{"compound": "amorphous 5:1:6 indium-gallium-zinc oxide", "system": "Zn atom (bonded to 4 O; 3.38 Å from the defect) at an O vacancy holding one H (charge -1; as H on metal; the missing O was bonded to 3 In and 1 Ga; nearest metals In at 2.2 Å, In at 2.6 Å, Ga at 2.7 Å, In at 2.8 Å and In at 3.3 Å)", "method": "r2SCAN", "remark": "not checked against measurements; a learned potential made the glass; it may ionize in a larger cell; metals trap two of the electrons, and in HSE06 such forms are almost never as stable as charge +1; without the cell's charged background, about 0.2 eV higher per unit of positive charge; with the core hole its sign may differ", "initial-state Zn 1s core-level shift (CLS) from the mean Zn binding energy in the defect-free film [eV]": -0.46, "initial-state chemical shift of the Zn 1s XPS binding energy from the same atom's defect-free value [eV]": -0.09}